Simulation summary

Crystal, Space group, System, Method, Lowest optical phonon frequency at Γ (imaginary shown as negative) [cm^-1]
PtLiCsF6, No. 149, -, SOGGA, 46.87
Al2InP2Sb, No. 156, -, PET-MAD-S 1.6 (machine-learned potential), 46.78
Ga5InAs6, No. 157, "under uniaxial strain of +3% in the [11-20] direction, other dimensions fixed", GFN1-xTB (tight binding), 42.74
Hg2Cd3S4Te, No. 44, "biaxial ε∥ = +3%, (100) plane", Stillinger-Weber (force field), 42.70
PdP2O6, No. 53, -, r2SCAN, 43.74
Sn3N4, No. 62, in the Zr3N4 lattice, r2SCAN, -75.88
Pb2CaAsBr2Cl, P4/mmm, -, PET-OMAD-S (machine-learned potential), 22.80
Sc3Sb2, No. 166, -, r2SCAN, 49.84
Pt3NiLa4Si4, No. 5, -, r2SCAN, 65.12
Sr2P2O7, No. 12, -, MACE-MPA-0 (machine-learned potential), 58.92
Al3In2P2Sb3, No. 160, under an applied pressure of 1 GPa, r2SCAN, 30.58
A15 Mo3Al, Pm-3n, -, MACE-MPA-0 (machine-learned potential), 129.4